Simulation summary

Task: estimate the LAK result for SnSi5 in I-4m2 (-3% biaxial strain in the (001) plane).
Answer: E_strain 22.12 meV atom⁻¹ and average in-plane stress (tensile positive) -5.372 GPa